DFT results

crystal	symmetry	case	functional	remark	electron-phonon resistivity at 300 K [micro-ohm cm]
Ti3CuN	P6_3/mmc, No. 194	on the lattice of Ti3AuN	r2SCAN meta-GGA	doubtful	90